Simulation summary

We ran r2SCAN meta-GGA on Ag on Si's site in alpha-quartz SiO2 (P3221) (charge -1) and found that its 4-atom average of the O net atomic charge (Bader) at 2.0 Å from the defect center is -1.31 e, its 2-atom average of the Si net atomic charge (Bader) at 3.1 Å from the defect center is 3.21 e, its 2-atom average of the Si net atomic charge (Bader) at 3.3 Å from the defect center is 3.21 e, its 2-atom average of the O net atomic charge (Bader) at 3.5 Å from the defect center is -1.61 e, its 2-atom average of the O net atomic charge (Bader) at 3.6 Å from the defect center is -1.61 e and its 2-atom average of the O net atomic charge (Bader) at 3.9 Å from the defect center is -1.62 e.
We ran HSE06 on r²SCAN geometries on a Ga atom (bonded to 4 O; 3.72 Å from the defect) at interstitial H (charge -1; as a hydroxyl; nearest metals Ga at 2.4 Å, Zn at 2.5 Å, Zn at 2.5 Å, Zn at 2.9 Å and Ga at 3.1 Å) in amorphous InGaZnO4 of low density (5.53 g/cm³) (remark: such values missed their lab check; a learned potential made the glass; it may ionize in a larger cell; metals trap two of the electrons, and in HSE06 such forms are almost never as stable as charge +1; includes a lasting rearrangement of the glass) and found that its ⁷¹Ga quadrupolar coupling constant C_Q is 15.9 MHz.
We ran rev-vdW-DF2 on SiClCH3 adsorbed on Ru(0001) and found that its shortest Si–Ru bond length between adsorbate and surface is 2.36 Å, its shortest Cl–Ru bond length between adsorbate and surface is 2.49 Å, its carbon–hydrogen bond length in the adsorbate is 1.10 Å, its carbon–silicon bond length in the adsorbate is 1.88 Å and its silicon–chlorine bond length in the adsorbate is 2.28 Å.
We ran DFT-LDA on zinc blende AlN co-doped with 16.7% Ca and 8.33% V on the cation sites (stress-free, one quasi-random Al36Ca8V4N48 cell) (remark: not checked against measurements; a structure has almost no gap, so the k-mesh may be too coarse) and found that its relative energy (wurtzite phase = 0) is 106.0 meV per formula unit.
We ran optB88-vdW//r²SCAN+rVV10 on the reaction O-H* + HfCp(NMe2)3 → O-Hf(C5H5)(NMe2)2* + HNMe2 (HfCp(NMe2)3 = (cyclopentadienyl)tris(dimethylamido)hafnium) at a full inhibitor layer of 1,3-dimethylimidazol-2-ylidene (bound by IMe + H* → C5H9N2*; 0.8 per nm²) on amorphous HfO2 with 6.7 OH per nm² (1.19 nm² cell) (remark: not checked against measurements; one patch of a glass that a learned potential made; the top may be a constrained point on the way into the layer) and found that its apparent activation energy relative to the separated reactants is -1.06 eV and its change in transition-state energy on inhibition, inhibited minus uninhibited, most favourable site on each surface is 0.68 eV.
When gaseous SnCl2(OMe) (name: dichloro(methoxo)tin) is calculated with ωB97M-V//ωB97X-D3(BJ), the proportion of Sn 5s character in the extra electron's orbital in the optimised anion structure is 31 %, the proportion of Cl 3p character in the extra electron's orbital in the optimised anion structure is 30 %, the proportion of Sn 5p character in the extra electron's orbital in the optimised anion structure is 27 %, the proportion of O 2p character in the extra electron's orbital in the optimised anion structure is 7 % and the root-mean-square radius of the excess electron's orbital at the optimized anion geometry is 2.1 Å.
We ran PBEsol on r²SCAN geometries on silicon diffusion by exchange with a vacancy in molybdenum (Im-3m, cubic) (on Mo's site, paired with a vacancy of Mo) (remark: not checked against measurements) and found that its 3D migration barrier is 1.22 eV, its maximum saddle-point energy of the dopant-moving jumps, with the lowest dopant–vacancy pair as zero is 0.52 eV and its solute–vacancy binding energy (positive = attractive) is 0.07 eV.
When a surface Rh atom (bonded to 9 Rh, and to Al of the adsorbate; level with the adsorbate-free surface's top heavy atom; one of 2 alike) beside the adsorbed product of the step AlCl3 → AlCl2* + Cl* on uncovered (111) face of rhodium (coverage 1.01 per nm²) is calculated with r²SCAN ΔSCF on r²SCAN+rVV10 geometries (remark: its lab check passed, but had no case like this; the product may have lower forms), the binding energy Eb of the rhodium 3d5/2 level with respect to the Fermi energy after calibration to one experimental line is 306.86 eV, the Rh 3d5/2 core-level shift with respect to the substrate line is -0.36 eV, the Rh 3d5/2 XPS shift due to initial-state effects, measured from the substrate's own peak is -0.53 eV and the Rh 3d5/2 final-state shift vs. the substrate line is 0.17 eV.
When dangling bond on a silicon atom with two nitrogen and one oxygen nearest neighbors, in the vicinity of the Si4O5N2/Si(001) interface (1.9 Å into the amorphous Si4O5N2 from interface 1, total charge 0, reaction: Si-H + H2O → Si-OH + H2) is calculated with HISS + transition-state theory with a kT/h prefactor (remark: one path at one site in one model; not checked against measurements), the log10(kf/s⁻¹) with zero-point energy correction at 125 °C is -11.1, the log10(kf/s⁻¹) with zero-point energy correction at 400 °C is -1.0, the log10 kr (s⁻¹, ZPE-corrected, T = 125 °C) is -21.4 and the log10 kr (s⁻¹, ZPE-corrected, T = 400 °C) is -7.2.
We ran rev-vdW-DF2//r²SCAN+rVV10 on the reaction Hf(OtBu)4 → C16H35HfO4* + H* (by C-H scission; Hf(OtBu)4 = tetrakis(tert-butoxo)hafnium) at a full inhibitor layer of bis(dimethylamino)dimethylsilane (bound by SiMe2(NMe2)2 → SiC4H12N* + C2H6N*; 1.3 per nm²) on clean (110) facet of W (1.48 nm² cell) (remark: not checked against measurements; the inhibitors move aside, over an unknown barrier) and found that its apparent activation energy relative to the separated reactants is 0.94 eV, its activation energy Ea referenced to the adsorbed state is 1.70 eV, its change in transition-state energy on inhibition, inhibited minus uninhibited, most favourable site on each surface is 3.16 eV and its reaction energy to the adsorbed products, relative to the separated reactants is 0.13 eV.
When gaseous InMe3(PMe3) (name: trimethyl(trimethylphosphine)indium) is calculated with PBE0-D3(BJ)//ωB97X-D3(BJ) (remark: not checked against measurements), the VIE is 7.95 eV and the adiabatic ionization energy (AIE) is 7.02 eV.
When a free-standing (110) slab of monoclinic (P21/c) ZrO2 with 8 cation layers (with 1 × (O added as a peroxide) on each face per 39 Å² cell) is calculated with HSE06 on r²SCAN+rVV10 geometries (remark: not checked against measurements; the k-mesh can miss a band edge), the χ (bulk CBM, two-surface average) is 2.03 eV.